Calculated properties

Formula, Symmetry, Case, Method, Remark, Result
fluorinated α-Al2O3(0001) with 15.3×10¹⁴ F/cm², -, "reaction Al* + 3 F* + CF3COOH(g) → Al vacancy + AlF2(CF3COO)(g) + HF(g) at a top Al atom (originally bonded to 3 O and 3 F), 1.37 nm² surface cell", rev-vdW-DF2//r2SCAN+rVV10, r2SCAN+rVV10 missed its lab check on which materials etch, total reaction energy per atom removed 3.85 eV
polar orthorhombic (Pca21) Hf0.5Zr0.5O2 with Ti on 12.5% of the cation sites, -, "stress-free, one quasi-random Hf14Zr14Ti4O64 cell, uniform polarization reversal through the tetragonal structure", r2SCAN+rVV10, the tetragonal structure is distorted, cell volume per cation at the saddle point 33.29 Å³; calculated E_gap (at the transition state) 3.4 eV
SiO2 on the polar faces of 4H-SiC, -, Si atom (bonded to 4 C at 1.79 to 1.92 Å; 1.8 Å from the defect's centre; 1.4 Å into the 4H-SiC from the interface at the C face (000-1) of 4H-SiC) at a C dangling bond (backed by three Si) (charge -1; 0.8 Å into the 4H-SiC from the interface at the C face (000-1) of 4H-SiC) in a stack, r2SCAN ΔSCF on HSE06 geometries, atoms' shifts narrowly missed their lab check; one small model of the interface; the frozen core made Si's shifts 12% too large in test molecules, ΔE_B(Si 2p) relative to the same atom in the defect-free system -0.99 eV
IrAl, Pm-3m, "free-standing 0.57 nm diameter [111] nanowire, 10 atoms per repeat, as Al5Ir5, 300 K, current along the wire", PBEsol + non-self-consistent spin-orbit coupling on rescaled r2SCAN geometries, not checked against measurements; very sensitive to the Fermi level, ballistic Landauer conductance 1.48 G₀; area-specific ballistic conductance G_bal/A 0.443 ×10¹⁵ S/m²; ratio of ballistic conductance per cross-sectional area to that of the bulk 1.43; conductivity normalised by its bulk value at the same constant τ 0.411
"Fe–Pt pair (neutral atoms, isolated)", -, "lowest state found, referenced to the free atoms", scalar-relativistic MP2, "not checked against measurements; lacks spin-orbit coupling, which matters here", interaction energy at a separation of 1 Å 145.1 eV; interaction energy at a separation of 1.1 Å 87.20 eV; interaction energy at a separation of 1.2 Å 52.14 eV; interaction energy at a separation of 1.3 Å 31.16 eV; interaction energy at a separation of 1.5 Å 10.29 eV
the reaction CHCHCHCHCHO* + O* → CHCHCHCCHO* + OH* on Cu(111), -, -, rev-vdW-DF2, -, "d(C–H) at the transition state for the bond being cleaved 1.32 Å; r(H···O) of the newly forming bond in the transition structure 1.37 Å; rigid-slab imaginary frequency at the first-order saddle point, given as a positive number 1220 cm^-1; net charge on the adsorbate at the saddle point (Bader partitioning) -1.58 e; zero-point energy contribution to the forward activation barrier -0.15 eV"
PH3 on Ru(0001), -, -, detailed balance with unit sticking on rev-vdW-DF2, "this method missed its lab check on binding energies; some starts fell apart, so it may be short-lived", log10 of the desorption rate constant in s⁻¹ at 200 °C -1.2; log10 of the desorption rate constant in s⁻¹ at 300 °C 1.6; log10 of the desorption rate constant in s⁻¹ at 400 °C 3.6
isolated Sb atom on a suspended pristine GaS monolayer, -, -, rev-vdW-DF2 on r2SCAN+rVV10 geometries, not checked against measurements; assumes that the spin changes freely, penetration barrier through the sheet from the landing site 2.45 eV
atomic N adlayer on Ir(111), -, surface cell area 1.03 nm², r2SCAN+rVV10//rev-vdW-DF2, -, "adsorbate formation energy averaged over the layer, 1.0 nm⁻², with the chemical potential set by N2(g) -0.47 eV; adsorbate formation energy averaged over the layer, 3.9 nm⁻², with the chemical potential set by N2(g) -0.34 eV; adsorbate formation energy averaged over the layer, 5.8 nm⁻², with the chemical potential set by N2(g) -0.15 eV; adsorbate formation energy averaged over the layer, 7.8 nm⁻², with the chemical potential set by N2(g) 0.07 eV; adsorbate formation energy averaged over the layer, 9.7 nm⁻², with the chemical potential set by N2(g) 0.29 eV; adsorbate formation energy averaged over the layer, 11.6 nm⁻², with the chemical potential set by N2(g) 0.48 eV"
gallium nitride, -, "interstitial Mg (Mg_{i}), charge state +2, free-carrier scattering neglected, defect concentration 1 × 10²⁰ cm⁻³, directionally averaged", PBEsol (partly with r2SCAN force constants) + T-matrix and Boltzmann transport, the same calculation in r2SCAN missed its lab check on dopants that give free carriers; the defect's scattering is probably a little low, 200 K lattice thermal conductivity 184 W m-1 K-1; 400 K lattice thermal conductivity 86.2 W m-1 K-1; 600 K lattice thermal conductivity 59.0 W m-1 K-1
In adatom on free-standing 1L 1H-TaS2 with one V_Ta point defect, -, -, r2SCAN+rVV10 on rev-vdW-DF2 geometries, "this method missed its lab check; the highest hop lies on one face, not in the crossing; noisy, as this method makes the sheet falsely magnetic", "saddle-point energy for passing through, measured from the free-atom limit -2.84 eV; energy of the penetration transition state referenced to the adatom on the pristine sheet 0.20 eV"
one C atom filling a monovacancy 4.6 Å beneath the Mo(100) surface, -, C moves off-site on relaxation, r2SCAN+rVV10 on rescaled rev-vdW-DF2 geometries, the same calculation in rev-vdW-DF2 missed its lab check on pure metals, "substitutional incorporation energy (C supplied by gaseous CH4 minus 2 H2, displaced Mo going to crystalline Mo) 4.17 eV"
aqueous [Bi(CH3N5)(OH)(H2O)5]²⁺, -, "distorted pentagonal bipyramidal, singlet, ligand bound by 1 ring N, protonated at ring N; ligand, in any protonation state: 5-aminotetrazolate", ωB97M-V/SMD//B3LYP-D4 with no outer waters, -, Wiberg index of the bond between bismuth and the ligand's endocyclic nitrogen 0.34; Wiberg bond order of the Bi–hydroxide bond 0.66; smallest WBI between Bi and a coordinated water molecule 0.11; maximum bismuth–water bond order (Wiberg) 0.24
the reaction Ru(tmm)(CO)* → Ru(CO)* + tmm* on Al-terminated RuAl(100), -, tmm: trimethylenemethane, harmonic transition-state theory on RPBE//rev-vdW-DF2, DFT didn't follow the whole path; an earlier saddle may be higher, "log10 k_f(200 °C) in s⁻¹ 1.4; log10 k_f(300 °C) in s⁻¹ 3.2; log10 k_f(400 °C) in s⁻¹ 4.5; log10 of the reverse rate constant in s⁻¹ at 300 °C, per site at unit coverages 1.4"
surface reaction CCHCHCHCCH2CH2CHO(ads) + O(ads) → CCHCHCHCCH2CH2CO(ads) + OH(ads) on Rh(111), -, -, RPBE//rev-vdW-DF2, not checked against measurements, ΔE_rxn (species adsorbed separately) -0.46 eV
a-InGaZnO4 model prepared by cooling at 270 K/ps, -, "O atom (bonded to 1 In, 1 Ga and 2 Zn; 2.62 Å from the defect) at interstitial H (charge -1; as H on metal; nearest metals Zn at 1.7 Å, Zn at 1.7 Å, Zn at 2.4 Å, Zn at 2.5 Å and Zn at 3.0 Å)", HSE06 on r2SCAN geometries, such values missed their lab check; a learned potential made the glass; usually not the lowest form at this charge, ¹⁷O C_Q 3.88 MHz
"Ce:HfO2 in the antipolar Pbca phase, 6.25 cation% Ce", -, "epitaxial constraint: polar phase (111), biaxial strain +1%, orientation of lowest energy for this phase, 1 SQS, Hf30Ce2O64", GGA-PBEsol, not checked against measurements, smallest pseudocubic lattice constant 5.055 Å; intermediate pseudocubic lattice parameter 5.088 Å; longest pseudocubic lattice constant 5.257 Å
α-quartz SiO2, P3221, "Ge on Si's site next to interstitial F, charge 0, spin 1/2, about C1 symmetry, nucleus: Si with 4 O at 1.61 to 1.62 Å, 4.29 Å from the atom with the most spin", DD-PBE0 on HSE06 geometries, "HSE06, which gave the structure, may spread the hole too far; the isotropic part lacks core polarization", isotropic HFCC of ²⁹Si 0.92 MHz; anisotropic HF interaction constant b for ²⁹Si (defined by A∥ = a + 2b) -0.13 MHz
tetragonal strontium titanate, I4/mcm, "Hf dopant on a Ti site (HfTi), charge 0, atom: Sr with 12 O at 2.63 to 2.95 Å, 3.4 Å from the defect", HSE06 ΔSCF on r2SCAN geometries, "such values missed their lab check, which had only other elements", binding-energy shift of the Sr 3d photoemission peak from its position in the defect-free material 0.05 eV
gaseous NiO(OH)⁺, -, "quintet, cation of: hydroxooxonickel", ωB97X-D3(BJ), a ground state's spin is unsure, net atomic charge of nickel in the Hirshfeld scheme 0.77 e; Hirshfeld charge of the monatomic O ligand on the Ni center 0.08 e; Hirshfeld charge on the hydroxyl group 0.15 e; Hirshfeld spin population on the Ni atom 1.76; Hirshfeld ρ_s of the terminal O at the central Ni 1.56; OH ligand Hirshfeld spin population 0.68
hexagonal molybdenum phosphide, P-6m2, glide on (01-10) with slip vector 1/3[2-1-10], RPBE on r2SCAN geometries, not checked against measurements, unstable stacking fault energy γ_usf with relaxation only normal to the slip plane 1769 mJ/m²
gaseous Rh(MeCp)(C4H6), -, C4H6: butadiene, PBE0-D3(BJ), -, shortest Rh-C bond length (center to ligand) 2.092 Å; longest Rh–C distance from central atom to ligand 2.255 Å; IAO partial charge of the central Rh atom 0.71 e; net Bader charge on the Rh center 0.49 e
reaction Ru(acac)2(CO)2(g) + 1/2 Si2H6(g) → RuSi(s) + 2 CH3CHO(g) + 2 C2H4(g) + 4 CO(g) + 1/2 H2(g), -, acac: acetylacetonate, CCSD(T) with measured sublimation enthalpies and rev-vdW-DF2's formation energy of the solid, -, heat of reaction at 298 K (ΔH) 2.68 eV
gas-phase reaction Sr(OEt)2 → Sr(OH)(OEt) + C2H4, -, -, PBE0-D3(BJ), not checked against measurements, "single-step enthalpy barrier at 298 K 247.6 kJ mol⁻¹; S_TS − S_reactants at 298 K and 1 bar, single step -5 J/(mol K)"
the aqueous cleavage of the In-O bond of [In(OH)3-OSi(OH)3]⁻ (a cluster model of a silicate of In) by water, -, "3 further explicit waters, in pure water, hydrolysis", ωB97M-V/SMD//B3LYP-D4, "this method missed its lab check; the change with temperature is unreliable; the metal has fewer neighbors than in many solids, so may react far more easily than its film; the metal may hold too few waters; ωB97M-V's barriers on metals are below measured ones; forms with a further bridge, which can be much lower, were left out", ΔG‡ at 80 °C (maximum rise in G from the reactants or any prior minimum) 32.9 kJ mol⁻¹; per-bond log10 TST rate (rate in s⁻¹) in water alone at T = 80 °C 8.0; ΔG‡ at 160 °C (maximum rise in G from the reactants or any prior minimum) 49.1 kJ mol⁻¹; per-bond log10 TST rate (rate in s⁻¹) in water alone at T = 160 °C 7.0
gas-phase dissociative ionization e⁻ + Pt(CO)2(NCMe) → Pt(CO)2⁺ + MeCN + 2 e⁻, -, NCMe: acetonitrile, B2GP-PLYP-D3(BJ)//ωB97X-D3(BJ), not checked against measurements, thermodynamic energy threshold E_thr at 0 K 9.63 eV
surface dissociation step CH3CHC* + * → CH2CHC* + H* on Co/Si-terminated CoSi(100), -, -, rev-vdW-DF2, not checked against measurements, ΔE_rxn (species adsorbed separately) 0.16 eV
amorphous In-Ga-Zn-O (In:Ga:Zn = 2:3:1), -, "O atom (of a hydroxyl; neighbours Ga at 1.86 Å (which has 4 O), Ga at 2.18 Å (5 O); H at 0.990 Å; 0.99 Å from the defect) at interstitial H (charge -1; as a hydroxyl; nearest metals Ga at 2.5 Å, Ga at 2.6 Å, Ga at 2.6 Å, In at 2.9 Å and In at 2.9 Å)", r2SCAN meta-GGA, "such values missed their lab check; a learned potential made the glass; it may ionize in a larger cell; metals trap two of the electrons, and in HSE06 such forms are almost never as stable as charge +1", ¹⁷O C_Q 5.00 MHz; quadrupolar asymmetry 0.83
5-layer stack of WSe2 in AbA BcB AbA BaB CbC stacking, -, "site letters run upward through the stack, cations lowercase and anions uppercase", HSE06 on r2SCAN+rVV10 geometries, not checked against measurements, calculated E_gap 1.6 eV
Si(100)-2×1 with each dimer capped by one NH2 and one H and all NH2 aligned along one side of the row, -, "etch step (*Si)2(*SiH)Si(NH2) + HF(g) + H2O(g) → (*Si)2(*SiH)SiF + H2O(g) + NH3(g) (HF replacing NH2, with H2O as the proton's relay), 1.18 nm² surface cell", r2SCAN+rVV10, -, "change in supercell dipole along the outward surface normal, from the pre-reaction surface to the post-reaction surface free of gaseous products -0.10 e Å"
tetragonal YCuP2, P4/nmm, r2SCAN-optimized geometry, HSE06 hybrid DFT, -, "(ρ₀λ)_a, constant mean free path 13.2 ×10⁻¹⁶ Ω m²; (ρ₀λ)_c, constant mean free path 412 ×10⁻¹⁶ Ω m²; resistivity × mean free path (constant MFP, based on direction-averaged conductivity) 19.5 ×10⁻¹⁶ Ω m²"
rutile TiO2 with 1 P for Ti and 1 N for O in 8 formula units, -, "lowest arrangement found, stress-free, space group P1, the ideal rutile cell's axes a ≤ b, single domain at 0 K and fixed strain", GGA-PBEsol, "the same calculation in r2SCAN+rVV10 missed its lab check; the cell is polar, so this may be a frozen ferroelectric's response; undoped rutile TiO2 comes out much too soft", minimum eigenvalue of the total (electronic + ionic) dielectric tensor 55.4; second-largest principal static dielectric constant 72.0; max. principal static k-value 97.2